- RhH(PF3)2 dissociation into RhH(PF3) and PF3 on the Si-terminated (011) surface of MnP-type RhSi (lattice axes b < a < c): harmonic transition-state theory on r2SCAN+rVV10//rev-vdW-DF2 (remark: the same calculation in rev-vdW-DF2 missed its lab check on barriers) log10 of the forward rate constant in s⁻¹ (200 °C) -2.7, log10 of the forward rate constant in s⁻¹ (300 °C) 0.1, log10 of the forward rate constant in s⁻¹ (400 °C) 2.0, log10 of the backward rate constant in s⁻¹ (300 °C, per site at unit coverages) 3.2
- O-transfer step from adsorbed POF3 to the Ir(111) surface, POF3* → PF3* + O*: rev-vdW-DF2 (remark: not checked against measurements) reaction energy (each species adsorbed separately) -0.75 eV
- gaseous InMe2(OH), name: hydroxodimethylindium: ωB97X-D3(BJ) In-C distance (center to ligand) 2.139 Å, In-O distance 2.006 Å, C-In-C angle 137 degrees, smallest C-In-O angle 110 degrees, largest C-In-O angle 114 degrees
- gaseous W(PF3)3⁺, doublet, cation of: tris(trifluorophosphine)tungsten: ωB97X-D3(BJ) zero-point energy 0.906 eV
- gaseous AlMe(NCO), name: (isocyanato)(methyl)aluminium: ωB97M-V//ωB97X-D3(BJ) change in the cation's energy on relaxing from the neutral's geometry -0.96 eV, change in the anion's energy on relaxing from the neutral's geometry -0.37 eV
- slab model of the orthorhombic Pca21 ZrO2 (011) surface (free-standing, 8 cation layers), polarized along c, with OH⁻ and H⁺ bound to the positive and negative surfaces respectively, each at a coverage of 2 per 38 Å²: r2SCAN+rVV10 (remark: the same calculation in HSE06 missed its lab check; sensitive to the arrangement of H; the k-mesh can miss a band edge) ionisation energy (from the bulk band edge, polarization's positive face) 5.86 eV, ionisation energy (from the bulk band edge, polarization's negative face) 5.30 eV
- 3C-SiC (F-43m) with B on 3.7% of the Si sites (1.8×10²¹ cm⁻³), periodic array of neutral dopants, at the undoped r2SCAN lattice, no spin-orbit coupling: LAK on r2SCAN geometries (remark: not checked against measurements) shift of the valence band edge on doping (aligned at the host's cores) 0.185 eV, spectral weight kept by the valence band edge 94 %, share of the valence band edge on B 2.1 %, shift of the conduction band edge on doping (aligned at the host's cores) 0.151 eV, spectral weight kept by the conduction band edge 99 %, share of the conduction band edge on B 0.7 %
- gas-phase reaction Al(CH3CH(CH3)O)(CH3)2 + Si(OH)(OSiH3)3 → Al(OSi(OSiH3)3)(CH3CH(CH3)O)(CH3) + CH4, second reactant: a molecular model of a lone silanol; surface modeled: silica: transition-state theory with Eckart tunneling on PBE0-D3(BJ)//ωB97X-D3(BJ) (remark: not checked against measurements; overstated, as the saddle lies below the reactants) log10 of the rate constant in cm³ molecule⁻¹ s⁻¹ (100 °C, high-pressure limit) -13.2, log10 of the rate constant in cm³ molecule⁻¹ s⁻¹ (200 °C, high-pressure limit) -14.4, log10 of the rate constant in cm³ molecule⁻¹ s⁻¹ (300 °C, high-pressure limit) -15.1, log10 of the rate constant in cm³ molecule⁻¹ s⁻¹ (400 °C, high-pressure limit) -15.5
- product complex of the gas-phase protolysis Cu(dmap)2 + HCl → Cu(dmap)Cl + Hdmap, doublet; Hdmap: 1-dimethylamino-2-propanol, dmap: 1-dimethylamino-2-propoxide: r2SCAN-D4//ωB97X-D3(BJ) (remark: not checked against measurements) enthalpy at 298 K relative to the separated reactants -113.2 kJ/mol
- gas-phase dissociative ionization e⁻ + AlMe3(NCMe) → AlMe3 + MeCN⁺ + 2 e⁻, NCMe: acetonitrile: CCSD(T)//ωB97X-D3(BJ) (remark: not checked against measurements) thermochemical threshold energy at 0 K 12.87 eV
- gaseous Al(CH2)(CH3)Cl: ωB97X-D3(BJ) dipole moment 2.24 D
- gas-phase dissociative ionization e⁻ + Ti(OMe)4(OH2) → Ti(OMe)4 + H2O⁺ + 2 e⁻: PBE0-D3(BJ)//ωB97X-D3(BJ) (remark: not checked against measurements) thermochemical threshold energy at 0 K 12.69 eV
- amorphous Si3N4 with 4.3 NH2 and 4.3 NH per nm², reaction [C4H7O2]* + MoCl5 → Cl* + [C4H7O2]MoCl4 at a full inhibitor layer of butanoic acid (bound by nPrCOOH + NH2* → C4H7O2* + NH3; 4.3 per nm²), 1.16 nm² cell: optB88-vdW//r2SCAN+rVV10 (remark: not checked against measurements; a structure isn't fully relaxed; from a constrained structure, not a true saddle; its edge-sharing tetrahedra may be unusually reactive; one patch of a glass that a learned potential made; other bonds change too; the slab has a lower form) transition-state energy (relative to the separated reactants) 3.58 eV
- MoO2(HBr)(NH)Br* on the Mo/N-terminated β-Mo2N(001) surface: rev-vdW-DF2 (remark: some starts fell apart, so it may be short-lived) Mo-N bond length within the adsorbate 1.99 Å, N-H bond length within the adsorbate 1.02 Å, longest Mo-O bond length within the adsorbate 1.92 Å
- the reaction CH3C(C)N* → CH3CC* + N* on Co(0001): harmonic transition-state theory on rev-vdW-DF2 (remark: this method missed its lab check on barriers) log10 of the forward rate constant in s⁻¹ (200 °C) 4.1, log10 of the forward rate constant in s⁻¹ (300 °C) 5.8, log10 of the forward rate constant in s⁻¹ (400 °C) 6.9, log10 of the backward rate constant in s⁻¹ (300 °C, per site at unit coverages) 2.7
- aqueous cleavage of the Si-O bond of SiF3-OSi(CH3)3 (a cluster model of a silylated oxide or low-k film) by HF with H3O⁺, 1 M pre-complexed etchant, +3 explicit H2O, associative route: r2SCAN-D4/SMD//B3LYP-D4 (remark: this method missed its lab check) Gibbs energy of the reactant complex relative to the separated reactants (25 °C) 34.3 kJ/mol, Gibbs energy of the first transition state relative to the separated reactants (Si-F forms and H transfer, 25 °C) 54.4 kJ/mol, Gibbs energy of the first intermediate relative to the separated reactants (adduct, 25 °C) 34.6 kJ/mol, Gibbs energy of the second transition state relative to the separated reactants (H transfer, 25 °C) 31.7 kJ/mol, Gibbs energy of the second intermediate relative to the separated reactants (adduct, 25 °C) 27.7 kJ/mol, Gibbs energy of the third transition state relative to the separated reactants (Si-O forms, 25 °C) 37.5 kJ/mol
- amorphous InGaZnO4, reaction Ga-O + H2 → Ga-H + H-O of one molecule with one Ga-O bond, at one 1.89 Å bond picked for a low transition state, with the attacked Ga bonded to 5 O, and the leaving O to 2 Ga and 1 Zn at angles of 96° and 149° to the bond: rev-vdW-DF2 on r2SCAN+rVV10 geometries (remark: barely checked against measurements; a learned potential made the glass; other bonds change too; probably about 0.2 eV too low, to judge by coupled cluster on molecules; the search is unsure in glasses with a metal; reducing the cations instead may be far more favourable; the attacked bond doesn't fully break) transition-state energy (relative to the free gas and the empty glass) 1.11 eV
- 4H-SiC, Si-on-C antisite (SiC), 4H polytype, charge +1, spin 1/2, on the quasi-cubic site of C, about C1 symmetry, nucleus: Si with 3 C at 1.87 to 1.88 Å and 1 Si at 2.16 Å, 2.16 Å from the atom with the most spin: DD-PBE0 on HSE06 geometries (remark: the isotropic part lacks core polarization) isotropic ²⁹Si hyperfine coupling a 9.61 MHz, axial ²⁹Si hyperfine coupling b (A∥ = a + 2b) 0.52 MHz
- amorphous Ta2O5 film surface with an areal OH density of 4.7/nm², reaction [C4H9O3P]H* + Hf(NMe2)4 → [C4H9O3P]Hf(NMe2)3* + HNMe2 (Hf(NMe2)4 = tetrakis(dimethylamido)hafnium) at a full inhibitor layer of butylphosphonic acid (bound by BuPO3H2 + OH* → PC4H10O3* + H2O; 4.7 per nm²), lateral cell area: 1.27 nm²: optB88-vdW//r2SCAN+rVV10 (remark: not checked against measurements; one patch of a glass that a learned potential made; the separated products may be too high; the slab has a lower form) reaction energy (from the separated reactants to the separated products) -0.11 eV
- Se + Mo system (two neutral atoms in free space), lowest electronic state found, relative to the separated-atom limit: scalar-relativistic PBE0 (remark: not checked against measurements) interaction energy (2.2 Å apart) -3.008 eV
- HF/AcOH-induced Si–O scission in Si(OH)2F-OSiH3 (a cluster mimicking SiO2) in aqueous medium, 1 M pre-complexed etchant, +3 explicit H2O, associative route: ωB97M-V/SMD//B3LYP-D4 (remark: this method missed its lab check) electronic energy of the reactant complex relative to the separated reactants -45.7 kJ/mol, electronic energy of the first transition state relative to the separated reactants (Si-F forms) -29.5 kJ/mol, electronic energy of the first intermediate relative to the separated reactants (adduct) -59.5 kJ/mol, electronic energy of the second transition state relative to the separated reactants (H transfer) -38.1 kJ/mol, electronic energy of the second intermediate relative to the separated reactants (adduct) -43.9 kJ/mol, electronic energy of the third transition state relative to the separated reactants (Si-O breaks) -32.8 kJ/mol
- free-standing θ-Al2O3(010) slab (C2/m) with 12 cation layers, indexing cell: 11.8 × 2.9 × 5.6 Å, adsorbates: none: LDA on r2SCAN+rVV10 geometries (remark: not checked against measurements) surface energy (mean of both faces) 2.19 J/m2, energy relative to the bulk α (corundum, R-3c) phase 492.4 meV per cation, energy of the crystal that it was cut from relative to the bulk α (corundum, R-3c) phase 127.8 meV per cation, magnitude of the difference between its faces' vacuum levels 0.13 eV
- Nb grown pseudomorphically on Pt(111), 1 ML coverage: r2SCAN+rVV10 (remark: the slab's magnetism may be an artefact) work function 4.98 eV, shortest distance from the first layer to substrate Pt 2.74 Å, Bader charge per atom of the first layer 0.47 e, magnitude of the top layer's Hirshfeld spin moment per atom 0.25 μB, top layer's d-band centre relative to the Fermi level 0.72 eV
- gas-phase reaction NbEt5 + H2O → NbEt4(OH) + C2H6: r2SCAN-D4//PBE0-D3(BJ) (remark: not checked against measurements) reaction enthalpy at 298 K -170.4 kJ/mol
- monoclinic HfO2 [P2_1/c, #14], La dopant on a Hf site (LaHf), lowest formation energy configuration for each q: HSE06 (remark: not checked against measurements) transition level above valence band (0/-1) 0.75 eV, pressure coefficient of the transition level's height above the valence band (0/-1) 2 meV/GPa, pressure coefficient of the transition level's depth below the conduction band (0/-1) -2 meV/GPa
- amorphous SiO2 film surface with an areal OH density of 4.1/nm², reaction O-H* + SiMe3(OMe) → O-SiMe3* + MeOH (SiMe3(OMe) = methoxytrimethylsilane), in-plane cell area 1.45 nm², pressure of the gas 10 Pa: transition-state theory on ωB97M-V//r2SCAN+rVV10 (remark: r2SCAN+rVV10 missed its lab check on sticking probabilities; one patch of a glass that a learned potential made; the slab has a lower form) log10 of the net rate per site in s⁻¹, ignoring competing reactions (150 °C) -8.4, log10 of the net rate per site in s⁻¹, ignoring competing reactions (250 °C) -7.3, log10 of the net rate per site in s⁻¹, ignoring competing reactions (350 °C) -6.5, log10 of the net rate per site in s⁻¹, ignoring competing reactions (450 °C) -5.9
- SiH2Cl2(ads) on clean Cu(100), coverage 0.99 per nm², reacted: split into SiH2Cl (on Cu) and Cl (on Cu), 1 Si-Cl bond opened: rev-vdW-DF2 (remark: the same calculation in r2SCAN+rVV10 missed its lab check; other products may be lower) reactive adsorption energy from the gas (negative if exothermic) -1.27 eV
- orthorhombic ZrSi2(111) slab [Cmcm, #63], outer planes as cut: Zr/Zr/Si/Si2 at depths of 0.0/0.7/0.9/1.7 Å, axes: 3.7 × 14.8 × 3.7 Å: r2SCAN+rVV10//rev-vdW-DF2 (remark: not checked against measurements) work function 2.95 eV [experiment: ZrSi2 (Cmcm): work function 3.9 eV]
- an isolated pair of neutral Mg and Ca atoms, lowest electronic state found, relative to the separate atoms: scalar-relativistic MP2 (remark: not checked against measurements) interaction energy (0.9 Å apart) 105.0 eV, interaction energy (1 Å apart) 75.25 eV, interaction energy (1.1 Å apart) 53.14 eV, interaction energy (1.2 Å apart) 37.22 eV, interaction energy (1.3 Å apart) 26.27 eV, interaction energy (2 Å apart) 4.967 eV
- P on S's site in free-standing monolayer 2H-WS2: HSE06 (remark: not checked against measurements) formation energy when neutral (from black P and α-S) 2.20 eV
- ion-pair production in the gas phase (e + IrHF → IrH⁺ + F⁻ + e): ωB97M-V//ωB97X-D3(BJ) (remark: not checked against measurements; a ground state's spin is unsure) thermochemical threshold energy at 0 K 9.47 eV
- dissociation of adsorbed SiCl2N(CH3)2 into adsorbed SiClN(CH3)2 and Cl on the Co/Si-terminated CoSi(100) surface: rev-vdW-DF2 Si-Cl distance in the transition state (breaking bond) 2.72 Å, magnitude of the transition state's imaginary frequency (rigid slab) 75 cm-1, net Bader charge on the adsorbate in the transition state -0.30 e, zero-point correction to the forward barrier -0.02 eV